the reactant complex of the gas-phase oxidative addition Pt(CH3)2 + H2S → PtH(CH3)2(SH), singlet by ωB97X-D3(BJ) → S–H separation for the bond that undergoes scission in the reaction 1.35 angstrom, sulfur-hydrogen bond order from Mayer analysis for the bond that the reaction breaks 0.95, r(Pt–S) for the bond made in the reaction 2.36 angstrom, MBO of the Pt–S bond that forms in the reaction 0.59, r(Pt–H) for the bond made in the reaction 3.03 angstrom, MBO of the Pt–H bond that forms in the reaction 0.00